DFT results

At the r2SCAN ΔSCF on r2SCAN+rVV10 geometries level, a Cl atom (bonded to Si, and to Al of the surface) of intact adsorbed SiMe3Cl on clean (0001)-oriented α-Al2O3 surface (surface concentration Γ = 0.73 nm⁻²) (remark: not checked against measurements; at best metastable, as a reacted form is lower) shows a Cl 2p3/2 XPS chemical shift from Cl bound to Si in gas-phase chlorotrimethylsilane (TMSCl) of 0.66 eV, an initial-state part of the Cl 2p3/2 shift (relative to Cl bonded to Si in gaseous SiMe3Cl) of 1.70 eV and a final-state (screening) part of the Cl 2p3/2 shift (relative to Cl bonded to Si in gaseous SiMe3Cl) of -1.04 eV. At the r2SCAN+rVV10 level, a single adsorbed Cu atom on Cu(111) surface-alloyed with Zr to 25% of the top layer (remark: the added element's arrangement is assumed) shows a nearest-neighbor Cu distance at the lowest-energy site of 2.39 Å, a vertical adatom height in the most favourable adsorption site, referenced to the clean surface's outermost atom of 1.17 Å, a Bader charge q in the most favorable site of -0.44 e and a magnitude of the adatom's Hirshfeld magnetic moment (spin only) at the lowest-energy site of 0.00 Bohr magnetons. According to one-shot HSE06 on r2SCAN+rVV10 orbitals and geometries, an unsupported ultrathin film of rutile-phase TiO2 (P42/mnm) consisting of 6 cation planes parallel to (100) (2×2 lateral supercell (A = 54 Å²), top and bottom surfaces each carrying 3 NH3) (remark: this method missed its lab check; sensitive to the arrangement of H; the k-mesh can miss a band edge) has a bulk-referenced ionization potential (average of the two surfaces) of 5.53 eV. At the optB88-vdW//r2SCAN+rVV10 level, the reaction O-H* + HfCpCl3 → O-HfCl3* + CpH (HfCpCl3 = trichloro(cyclopentadienyl)hafnium) at a full inhibitor layer of (dimethylamino)trimethylsilane (bound by SiMe3(NMe2) + H* → SiC3H9* + C2H7N; 2.5 per nm²), less one molecule per cell, on amorphous HfO2 with 6.7 OH per nm² (1.19 nm² cell) (remark: not checked against measurements; one patch of a glass that a learned potential made) shows an energy of the transition state with respect to the separated reactants of -0.33 eV, an energy barrier with respect to the adsorbed state of 1.00 eV, a transition-state destabilization by the inhibitor (positive if raised), inhibited minus uninhibited surface at their respective best sites of 0.84 eV, a ΔE_rxn (separated reactants → adsorbed products) of -0.79 eV and a ΔE_rxn (separated reactants → separated products) of -0.64 eV. At the HSE06 on r2SCAN geometries level, an O atom (bonded to 1 In and 2 Ga; to 1 In, 2 Ga and 1 Zn without the defect; 2.75 Å from the defect) at an O vacancy holding one H (charge +1; as H on metal; the missing O was bonded to 1 In, 1 Ga and 1 Zn; nearest metals Zn at 1.9 Å, Ga at 2.0 Å, In at 2.2 Å, Ga at 2.6 Å and Ga at 2.9 Å) in amorphous InGaZnO4 (remark: such values missed their lab check; a learned potential made the glass) shows a nuclear quadrupole coupling constant C_Q of ¹⁷O of 4.94 MHz. According to r2SCAN+rVV10, a shorted capacitor of polar (Pca21) Hf0.5Zr0.5O2 (001) between Pt(111) electrodes (8 cation planes thick, ordered alloy, fcc Pt strained to fit the film, abrupt single-domain model, polarization counted from cubic fluorite, polarized from bottom to top, with one O moved from the film's outermost layer into the electrode at the top interface, one per 53 Å², neutral cell, planes counted from the interface that the polarization points away from) (remark: not checked against measurements; the electrode is strained by up to 5.7%) has a cation ⟨q_Bader⟩ in cation layer 7 of 2.67 e and a cation ⟨q_Bader⟩ in cation layer 8 of 2.44 e. According to r²SCAN, F at the Σ5 (210)[001] symmetric tilt grain boundary in bcc Mo (most stable interstitial site, one solute atom per 0.89 nm²) (remark: this method missed its lab check) has an energy of the segregated solute minus that of the solute on a substitutional site in bulk Mo of -2.67 eV. At the r2SCAN+rVV10//rev-vdW-DF2 level, the Al/Co-terminated CoAl(110) surface with adsorbed Al(N(CH3)2)F (remark: the same calculation in rev-vdW-DF2 missed its lab check; the slab's lower magnetic state isn't used) shows a formation energy (reference states: Al(s), CH4(g), NH3(g), HF(g), H2(g)) of -1.60 eV.